DFT results

hydroxylated m-ZrO₂(1̄11) at a bridging OH coverage of 4.5 nm⁻², C atom (bonded to 3 H and C) of intact adsorbed HexSH, coverage 0.75 per nm²; PBEsol ΔSCF on r²SCAN+rVV10 geometries (remark: its lab check passed, but had no case like this; at best metastable, as a reacted form is lower); core-level C 1s binding energy (from the vacuum level of the adsorbate-free surface, calibrated to one measured line) 289.47 eV
amorphous Si₃N₄ with areal densities of 4.3 × 10¹⁴ NH₂/cm² and 4.3 × 10¹⁴ NH/cm², C atom (in C11H20O2; bonded to O and 2 C, and to N of the surface) of reacted 2,2,6,6-tetramethyl-3,5-heptanedione (enol) (inserted into a surface Si-N bond), coverage 0.43 per nm²; PBEsol ΔSCF on r²SCAN+rVV10 geometries (remark: its lab check passed, but had no case like this; one small patch, and a learned potential made the glass; the surface is metastable, as it has a lower form; other products may be lower); core-level C 1s binding energy (from the vacuum level of the adsorbate-free surface, calibrated to one measured line) 291.20 eV
(0001)-oriented AlN with three-quarters of a monolayer of fluorine atoms, referenced to the topmost aluminum layer, C atom (bonded to 2 H, C and Zn, and to Al of the surface; C-C 1.57 Å, C-Zn 1.96 Å, C-surface Al 2.20 Å) of intact adsorbed ZnEt2, coverage 1.00 per nm²; r²SCAN ΔSCF on r²SCAN+rVV10 geometries (remark: its lab check passed, but had no case like this; the slab has an unscreened polarization field; the slab's own field lowers the top's lines by roughly 0.55 eV against the substrate's; at best metastable, as a reacted form is lower; a bond of the surface opens); core-level C 1s binding energy (from the vacuum level of the adsorbate-free surface, calibrated to one measured line) 290.25 eV
TiO₂(001) (anatase, hydroxylated, terminal OH at 4.7 nm⁻²), C atom (in C5H9N2, which has no bond to the surface; bonded to H, C and N; one of 2 alike) of reacted 1,3-dimethylimidazol-2-ylidene (turned into C5H9N2 (with H from the slab, with no bond to the surface)), coverage 0.78 per nm²; PBEsol ΔSCF on r²SCAN+rVV10 geometries (remark: the real surface's full reconstruction is left out; other products may be lower); core-level C 1s binding energy (from the vacuum level of the adsorbate-free surface, calibrated to one measured line) 292.38 eV
Si(100)-(2×1) slab with one NH₂ at the same end of every dimer in a row and one H at the opposite end, C atom (bonded to 3 H and C; one of 3 alike) of intact adsorbed GaEt3, coverage 0.85 per nm²; HSE06 ΔSCF on r²SCAN+rVV10 geometries (remark: its lab check passed, but had no case like this); core-level C 1s binding energy (from the vacuum level of the adsorbate-free surface, calibrated to one measured line) 288.49 eV
bare Ru(0001), C atom (bonded to 3 H and N) of intact adsorbed HNEtMe, coverage 0.99 per nm²; r²SCAN ΔSCF on r²SCAN+rVV10 geometries (remark: its lab check passed, but had no case like this); core-level C 1s binding energy (from the Fermi level, calibrated to one measured line) 285.61 eV
α-cristobalite SiO₂(101) slab with single (Q3) silanols at a coverage of 4.9 nm⁻², C atom (in a molecule with no bond to the surface; bonded to 2 H, O and C; one of 2 alike) of intact adsorbed SiHMe(OEt)2, coverage 0.61 per nm²; PBEsol ΔSCF on r²SCAN+rVV10 geometries (remark: its lab check passed, but had no case like this); core-level C 1s binding energy (from the vacuum level of the adsorbate-free surface, calibrated to one measured line) 292.31 eV
hydroxyl-covered hexagonal La₂O₃(0001) bearing 10.0 OH groups per square nanometer, C atom (in C7H12HfNO; bonded to 3 H and N; one of 2 alike) of the adsorbed product of the step O-Hf(C5H5)(NMe2)2* + H2O → O-Hf(C5H5)(NMe2)(OH)* + HNMe2 (earlier: HfCp(NMe2)3 binds at O-H and loses NMe2 as HNMe2), coverage 0.83 per nm²; PBEsol ΔSCF on r²SCAN+rVV10 geometries (remark: its lab check passed, but had no case like this; one of several forms of this termination; the surface is metastable, as it has a lower form; the product may have lower forms; a little less sure, as it converged slowly); core-level C 1s binding energy (from the vacuum level of the adsorbate-free surface, calibrated to one measured line) 289.19 eV
OH-terminated m-HfO₂(1̄11) (terminal OH: 2.3 nm⁻², bridging OH: 2.3 nm⁻²), C atom (in C9H23HfN3; bonded to 3 H and N; one of 3 alike) of the adsorbed product of the step O-Hf(NEtMe)3* + O → O-Hf(NEtMe)2(NMeCHMe)* + OH (earlier: Hf(NEtMe)4 binds at O-H and loses NEtMe as HNEtMe), coverage 0.76 per nm²; PBEsol ΔSCF on r²SCAN+rVV10 geometries (remark: its lab check passed, but had no case like this; the product may have lower forms); core-level C 1s binding energy (from the vacuum level of the adsorbate-free surface, calibrated to one measured line) 290.16 eV
clean Pd(111) surface, C atom (bonded to H, 2 C and Ru; C-C 1.43 to 1.44 Å, C-Ru 2.17 Å; one of 3 alike) of intact adsorbed Ru(EtCp)2, coverage 0.95 per nm²; r²SCAN ΔSCF on r²SCAN+rVV10 geometries (remark: its lab check passed, but had no case like this; partly dissociated, with a bond stretched by over 18%); core-level C 1s binding energy (from the Fermi level, calibrated to one measured line) 284.53 eV
hydroxylated α-Al2O3(0001), with 15.3 bridging OH per nm², C atom (in C4H13AlNO; bonded to 3 H and N; one of 2 alike) of the adsorbed product of the step O-AlH2(NEtMe2)* + H2O → O-AlH(OH)(NEtMe2)* + H2 (earlier: AlH3(NEtMe2) binds at O-H and loses H as H2), coverage 0.73 per nm²; PBEsol ΔSCF on r²SCAN+rVV10 geometries (remark: its lab check passed, but had no case like this; the product may have lower forms); core-level C 1s binding energy (from the vacuum level of the adsorbate-free surface, calibrated to one measured line) 289.76 eV
clean Mo(110) surface, C atom (bonded to 3 H and F) of intact adsorbed CH3F, coverage 0.89 per nm²; r²SCAN ΔSCF on r²SCAN+rVV10 geometries (remark: its lab check passed, but had no case like this); core-level C 1s binding energy (from the Fermi level, calibrated to one measured line) 287.09 eV
bare W(110), C atom (bonded to H, 2 C and Ru, and to W of the surface) of intact adsorbed (benzene)(1,3-cyclohexadiene)ruthenium, coverage 0.88 per nm²; RPBE ΔSCF on r²SCAN+rVV10 geometries (remark: its lab check passed, but had no case like this; partly dissociated, with a bond stretched by over 18%); core-level C 1s binding energy (from the Fermi level, calibrated to one measured line) 284.47 eV
bare, distorted (100) surface of cubic TaN, C atom (bonded to 3 H and Pt; C-Pt 2.03 Å) of intact adsorbed Pt(MeCp)Me3, coverage 0.65 per nm²; PBEsol ΔSCF on r²SCAN+rVV10 geometries (remark: its lab check passed, but had no case like this; the thin slab distorts; the surface is metastable, as it has a lower form; partly dissociated, with a bond stretched by over 18%; the slab is probably too thin, so it may be 0.4 eV off); core-level C 1s binding energy (from the Fermi level, calibrated to one measured line) 284.58 eV
wurtzite ZnO(101̄0) bearing 11.9 F per nm² after fluorination, C atom (in C2H6In; bonded to 3 H and In; C-In 2.15 Å) of reacted InMe3 (split into C2H6In (on F and O) and CH3 (on Zn)), coverage 0.75 per nm²; HSE06 ΔSCF on r²SCAN+rVV10 geometries (remark: its lab check passed, but had no case like this; the surface is metastable, as it has a lower form; other products may be lower); core-level C 1s binding energy (from the vacuum level of the adsorbate-free surface, calibrated to one measured line) 290.26 eV
bare Al(111), C atom (in C5H5Co; bonded to H, 2 C and Co; one of 5 alike) of the adsorbed product of the step Co(C5H5)(CO)* → Co(C5H5)* + CO* (earlier: CoCp(CO)2 dissociates at its bond to CO), coverage 0.91 per nm²; PBEsol ΔSCF on r²SCAN+rVV10 geometries (remark: its lab check passed, but had no case like this; the product may have lower forms); core-level C 1s binding energy (from the Fermi level, calibrated to one measured line) 284.61 eV